Relaxed structures from a DFT study of these cases:
- a 2-atom Rh cluster on bare monoclinic ZrO2(-111)
- a single Rh adatom on bare monoclinic ZrO2(-111)
- a 3-atom Rh cluster on bare monoclinic ZrO2(-111)
- a 4-atom Rh cluster on bare monoclinic ZrO2(-111)
- a 5-atom Rh cluster on bare monoclinic ZrO2(-111)
- a 6-atom Rh cluster on bare monoclinic ZrO2(-111)

They can include metastable forms and reference structures, such as a clean host or a free molecule. Learned potentials proposed many of the starting structures, and made any amorphous part.

A slab (O72Rh6Zr36, net moment 2 μB), relaxed in PBEsol with the first 36 atoms held:
114
Lattice="11.9703 0 0 -4.9808 11.1149 0 0 0 27.3" pbc="T T F"
O 8.003 3.232 2
O 2.352 6.937 2
O -3.298 10.642 2
O 10.682 0.442 2.446
O 5.032 4.147 2.446
O -0.619 7.852 2.446
O 4.436 0.532 2.537
O -1.214 4.237 2.537
O 5.106 7.942 2.537
O 8.232 0.659 2.926
Zr 9.528 2.347 2.899
O 2.582 4.364 2.926
Zr 3.877 6.052 2.899
O -3.069 8.069 2.926
Zr -1.773 9.757 2.899
O 1.8 2.027 3.142
O 8.12 5.732 3.142
O 2.47 9.437 3.142
Zr 3.832 2.599 3.155
Zr -1.819 6.304 3.155
Zr 4.501 10.009 3.155
Zr 6.307 0.128 3.431
Zr 0.589 0.353 3.428
Zr 0.657 3.833 3.431
Zr 6.909 4.058 3.428
Zr 6.976 7.538 3.431
Zr 1.258 7.762 3.428
O 5.876 2.143 3.948
O 0.226 5.848 3.948
O 6.546 9.553 3.948
O -0.562 2.257 4.149
O 5.758 5.962 4.149
O 0.108 9.667 4.149
O 8.593 3.098 4.498
O 2.943 6.803 4.498
O -2.708 10.508 4.498
O 3.772 2.934 5.131
O -1.878 6.665 5.136
O 4.442 10.369 5.124
O 6.686 0.212 5.506
O 1.037 3.924 5.498
O 7.361 7.612 5.512
O 0.235 0.308 5.718
O 6.566 4.007 5.724
O 0.911 7.71 5.732
Zr 5.54 2.056 6.036
Zr -0.119 5.768 6.028
Zr 6.209 9.476 6.049
O 4.257 0.468 6.245
O -1.409 4.171 6.172
O 4.928 7.867 6.207
Zr -0.286 2.292 6.272
Zr 6.051 5.996 6.283
Zr 0.403 9.702 6.305
Zr 8.611 3.613 6.503
Zr 2.963 7.31 6.498
Zr -2.697 11.002 6.5
O 9.745 1.726 6.622
O 4.078 5.427 6.572
O -1.552 9.137 6.609
Zr 2.803 3.848 6.724
Zr 8.454 0.115 6.75
Zr -2.856 7.555 6.774
O 1.763 1.891 7.036
O 2.467 9.29 7.049
O 8.09 5.596 7.077
O -3.986 9.409 7.24
O 7.3 1.979 7.28
O 1.641 5.683 7.282
O 4.578 2.976 7.639
O 5.169 10.316 7.629
O -1.091 6.617 7.651
O -0.221 2.884 8.291
O 6.012 6.402 8.32
O 0.487 10.149 8.327
O 8.9 3.636 8.638
O 3.221 7.347 8.642
O 2.605 0.046 8.689
O 2.472 3.747 8.812
O 8.094 0.039 8.867
O -3.22 7.447 8.856
O 0.068 0.24 9.293
Zr 1.46 1.867 9.272
Zr 7.672 2.075 9.345
Zr 7.752 5.579 9.376
Zr 2.022 5.746 9.352
Zr 2.088 9.192 9.365
Zr -3.596 9.52 9.417
Zr 4.554 3.368 9.608
Zr -1.116 6.915 9.623
Zr 5.096 10.701 9.639
O 6.57 3.883 9.726
O 0.919 7.512 9.728
O 6.359 8.897 9.678
O 5.729 1.544 9.791
Zr -1.239 3.507 9.873
O 0.142 5.146 9.917
Zr 5.075 7.231 9.887
O -1.47 8.953 9.894
Zr -0.549 11.016 9.884
O 9.514 1.685 10.247
O 3.898 5.365 10.243
O -2.341 5.389 10.336
O 3.955 9.108 10.361
O 3.307 1.979 10.461
O 0.243 2.46 10.827
O 6.666 6.463 10.816
O 1.101 10.06 10.911
Rh 0.451 0.373 11.385
Rh 7.13 9.099 11.659
Rh -2.346 9.326 11.751
Rh 2.814 0.773 12.074
Rh -0.244 10.416 12.356
Rh -3.658 10.466 13.497

A slab (O72Rh6Zr36, net moment 2 μB), relaxed in rev-vdW-DF2 with the first 36 atoms held:
114
Lattice="11.9703 0 0 -4.9808 11.1149 0 0 0 27.3" pbc="T T F"
O 8.003 3.232 2
O 2.352 6.937 2
O -3.298 10.642 2
O 10.682 0.442 2.446
O 5.032 4.147 2.446
O -0.619 7.852 2.446
O 4.436 0.532 2.537
O -1.214 4.237 2.537
O 5.106 7.942 2.537
O 8.232 0.659 2.926
Zr 9.528 2.347 2.899
O 2.582 4.364 2.926
Zr 3.877 6.052 2.899
O -3.069 8.069 2.926
Zr -1.773 9.757 2.899
O 1.8 2.027 3.142
O 8.12 5.732 3.142
O 2.47 9.437 3.142
Zr 3.832 2.599 3.155
Zr -1.819 6.304 3.155
Zr 4.501 10.009 3.155
Zr 6.307 0.128 3.431
Zr 0.589 0.353 3.428
Zr 0.657 3.833 3.431
Zr 6.909 4.058 3.428
Zr 6.976 7.538 3.431
Zr 1.258 7.762 3.428
O 5.876 2.143 3.948
O 0.226 5.848 3.948
O 6.546 9.553 3.948
O -0.562 2.257 4.149
O 5.758 5.962 4.149
O 0.108 9.667 4.149
O 8.593 3.098 4.498
O 2.943 6.803 4.498
O -2.708 10.508 4.498
O 3.769 2.937 5.147
O 4.44 10.374 5.139
O -1.881 6.671 5.152
O 6.692 0.215 5.52
O 1.045 3.925 5.513
O 7.368 7.614 5.528
O 0.233 0.306 5.741
O 6.563 4.007 5.746
O 0.907 7.709 5.754
Zr -0.118 5.773 6.049
Zr 5.542 2.061 6.058
Zr 6.213 9.479 6.072
O -1.41 4.172 6.191
O 4.927 7.866 6.227
O 4.255 0.469 6.263
Zr -0.284 2.293 6.298
Zr 6.051 5.996 6.309
Zr 0.403 9.704 6.331
Zr 8.611 3.609 6.527
Zr 2.961 7.305 6.519
Zr -2.698 10.995 6.524
O 9.745 1.722 6.645
O 4.077 5.422 6.59
O -1.553 9.133 6.637
Zr 8.453 0.109 6.775
Zr 2.802 3.838 6.754
Zr -2.858 7.546 6.807
O 1.769 1.887 7.072
O 8.093 5.595 7.109
O 2.468 9.288 7.076
O 7.293 1.976 7.32
O 1.634 5.679 7.322
O -3.991 9.404 7.286
O 4.586 2.97 7.684
O -1.088 6.606 7.696
O 5.173 10.306 7.669
O -0.226 2.879 8.335
O 6.002 6.381 8.368
O 0.478 10.147 8.369
O 2.61 0.04 8.737
O 8.907 3.633 8.676
O 3.232 7.344 8.676
O 8.095 0.033 8.909
O 2.476 3.744 8.861
O -3.22 7.443 8.91
Zr 1.461 1.861 9.327
O 0.073 0.238 9.353
Zr 7.672 2.068 9.399
Zr 7.752 5.575 9.44
Zr 2.023 5.743 9.406
Zr 2.092 9.194 9.413
Zr -3.597 9.513 9.48
Zr 4.554 3.361 9.669
Zr -1.117 6.913 9.682
O 6.358 8.887 9.72
Zr 5.098 10.694 9.69
O 6.573 3.878 9.805
O 0.921 7.513 9.784
O 5.732 1.534 9.853
Zr -1.238 3.504 9.938
Zr 5.07 7.224 9.949
O 0.142 5.14 9.972
O -1.468 8.955 9.959
Zr -0.552 11.008 9.952
O 9.511 1.675 10.323
O 3.893 5.365 10.325
O -2.346 5.383 10.418
O 3.953 9.102 10.436
O 3.306 1.962 10.529
O 0.26 2.473 10.896
O 6.672 6.46 10.89
O 1.115 10.065 10.97
Rh 0.443 0.364 11.492
Rh 7.11 9.076 11.747
Rh -2.342 9.299 11.852
Rh 2.817 0.764 12.19
Rh -0.214 10.401 12.457
Rh -3.672 10.435 13.62
